crystal & case & method & remark & result \\
\hline
TS1 (aqueous Ga–As cleavage by HF2⁻, Ga(OH)2(H2O)-AsH2 cluster model of GaAs) & 3 further explicit waters, etchant at 1 mol/L, a path on which the metal first binds the new group; at this point: Ga-F forms & ωB97M-V/SMD//B3LYP-D4 & - & Wiberg bond order (WBO) of the gallium–arsenic bond to the leaving group 0.96; IAO net charge q(Ga) of the central atom 1.05 e; IAO-derived partial atomic charge on the As being displaced -0.12 e; Wiberg bond index of the forming Ga–F bond 0.13 \\
seventh transition state in the aqueous oxidation of the Ga-As bond of GaCl2(H2O)-AsH2 (a cluster model of GaAs) by Br2 & 3 further explicit waters, etchant at 1 mol/L, multistep oxidation; at this point: Ga-As breaks & ωB97M-V/SMD//B3LYP-D4 & - & Wiberg bond order (WBO) of the gallium–arsenic bond to the leaving group 0.28; IAO net charge q(Ga) of the central atom 0.77 e; IAO-derived partial atomic charge on the As being displaced 0.49 e \\
second intermediate in the aqueous oxidation of the Ga-As bond of Ga(OH)2(H2O)-AsH2 (a cluster model of GaAs) by H2O2 with H3O⁺ & 3 further explicit waters, etchant at 1 mol/L, its parts already together, multistep oxidation; at this point: with the bond whole and no new group other than water on the metal after the oxidant has split & ωB97M-V/SMD//B3LYP-D4 & - & Wiberg bond order (WBO) of the gallium–arsenic bond to the leaving group 0.69; IAO net charge q(Ga) of the central atom 1.21 e; IAO-derived partial atomic charge on the As being displaced 0.87 e \\
fourth transition state in the aqueous oxidation of the Ga-As bond of GaCl2(H2O)-AsH2 (a cluster model of GaAs) by Br2 & 3 further explicit waters, etchant at 1 mol/L, multistep oxidation; at this point: Ga-Br forms and As-Br breaks & ωB97M-V/SMD//B3LYP-D4 & - & Wiberg bond order (WBO) of the gallium–arsenic bond to the leaving group 0.65; IAO net charge q(Ga) of the central atom 0.76 e; IAO-derived partial atomic charge on the As being displaced 0.76 e; Wiberg bond index of the forming Ga–Br bond 0.39 \\
intermediate in the aqueous oxidation of the Ga-As bond of Ga(OH)2(H2O)-AsH2 (a cluster model of GaAs) by H2O2 & 2 further explicit waters, etchant at 1 mol/L, multistep oxidation; at this point: with the bond whole and no new group other than water on the metal after the oxidant has split & ωB97M-V/SMD//B3LYP-D4 & - & Wiberg bond order (WBO) of the gallium–arsenic bond to the leaving group 0.61; IAO net charge q(Ga) of the central atom 1.21 e; IAO-derived partial atomic charge on the As being displaced 0.82 e \\
intermediate IM2 in the attack of H3PO4 on Ga(OH)2(H2O)-AsH2 (a molecular model of GaAs) leading to Ga–As cleavage in water & 6 further explicit waters, etchant at 1 mol/L, a path on which the metal first binds the new group; at this point: with the bond whole and a new group other than water on the metal & ωB97M-V/SMD//B3LYP-D4 & - & Wiberg bond order (WBO) of the gallium–arsenic bond to the leaving group 0.69; IAO net charge q(Ga) of the central atom 1.15 e; IAO-derived partial atomic charge on the As being displaced 0.40 e \\
intermediate in the aqueous cleavage of the Ga-As bond of Ga(OH)2(H2O)-AsH2 (a cluster model of GaAs) by acid hydrolysis with H3O⁺ & 4 further explicit waters, etchant at 1 mol/L, hydrolysis; at this point: with the bond whole and no new group other than water on the metal & ωB97M-V/SMD//B3LYP-D4 & - & Wiberg bond order (WBO) of the gallium–arsenic bond to the leaving group 0.48; IAO net charge q(Ga) of the central atom 1.23 e; IAO-derived partial atomic charge on the As being displaced 0.31 e \\
the third transition state in the aqueous cleavage of the Ga-As bond of GaCl2(H2O)-AsH2 (a cluster model of GaAs) by HF & 3 further explicit waters, etchant at 1 mol/L, a path on which the metal first binds the new group; at this point: Ga-As breaks & ωB97M-V/SMD//B3LYP-D4 & - & Wiberg bond order (WBO) of the gallium–arsenic bond to the leaving group 0.26; IAO net charge q(Ga) of the central atom 1.01 e; IAO-derived partial atomic charge on the As being displaced 0.21 e \\
second transition state in the aqueous oxidation of the Ga-As bond of Ga(OH)2(H2O)-AsH2 (a cluster model of GaAs) by H2O2 & no further explicit waters, etchant at 1 mol/L, multistep oxidation; at this point: Ga-O forms, As-O forms, Ga-As breaks, O-O breaks and 2 H transfers & ωB97M-V/SMD//B3LYP-D4 & probably too high, as this functional overestimates saddles with a long O-O bond & Wiberg bond order (WBO) of the gallium–arsenic bond to the leaving group 0.78; IAO net charge q(Ga) of the central atom 1.12 e; IAO-derived partial atomic charge on the As being displaced -0.07 e \\
first transition state in the aqueous cleavage of the Ga-As bond of Ga(OH)2(H2O)-AsH2 (a cluster model of GaAs) by acid hydrolysis with H3O⁺ & 4 further explicit waters, etchant at 1 mol/L, hydrolysis; at this point: 3 H transfers & ωB97M-V/SMD//B3LYP-D4 & - & Wiberg bond order (WBO) of the gallium–arsenic bond to the leaving group 0.82; IAO net charge q(Ga) of the central atom 1.16 e; IAO-derived partial atomic charge on the As being displaced 0.12 e \\